Calculated properties

formula; space group; case; functional; remark; result; experiment
Zn6Mn7Ge2; Fd-3m; -; PBE; -; total magnetic moment per atom 1.38 Bohr magnetons per atom; -
W3TaSi3Ge; Pmm2; -2.4% biaxial strain in the (100) plane, other dimensions held; PBEsol; -; "average distance from each atom to its closest neighbor 2.563 Å; distance from tantalum to the closest atom in its first coordination shell 2.617 Å; distance from tantalum to the furthest atom in its first coordination sphere 2.903 Å"; -
cubic double perovskite WCdSr2O6; -; at 2 GPa; PBE; -; "lattice parameter along the a axis 8.284 Å; theoretical density 6.630 g/cc; average distance from each atom to its closest neighbor 2.154 Å; mean distance between the cadmium site and the 6 closest atoms 2.220 Å"; -
ScGaAl4N6; Cm; -; PBE; -; mean distance between the scandium site and the 4 closest atoms 2.071 Å; -
ordered Mg2Zr0.5Ti0.5O4; C2/m; -; rigid-ion Morse (force field); without LO-TO splitting; highest Γ-point phonon frequency 841 cm⁻¹; -
GaB2N2P; P3m1; -; LDA; -; harmonic mean of the directional hole effective masses 0.377 m0; -
ordered NiGa0.5Al0.5; P4/mmm; +2% biaxial strain in the (110) plane; PET-MAD-S 1.6 (machine-learned potential); -; cell volume per atom 11.9 Å³/atom; -
KScAg4O4; I-4m2; at 20 GPa; r2SCAN; -; computed minimum direct energy gap 1.447 eV; -
potassium chloride (KCl); -; at 3 GPa; HSE06@PBE; -; computed minimum direct energy gap 6.911 eV; KCl (NaCl structure, Fm-3m) at ambient pressure: band gap = 8.5 eV (approximate value)
Hf2TiC2N; P3m1; -; r2SCAN; -; electronic DOS in a window of about ±0.2 eV centered on the Fermi energy 0.198 states/eV per atom; -
Ti4CN3; Cmmm; -; PBE; -; electronic DOS in a window of about ±0.2 eV centered on the Fermi energy 0.358 states/eV per atom; -
ordered Sc0.5Al0.5N; Cm; -; PBEsol; -; computed minimum direct energy gap 2.569 eV; -